First-principles data

With AM05, we obtain for BaCaMg in I4mm a density of electronic states g(E) within roughly 0.4 eV on either side of the Fermi level of 1.121 states/eV per atom.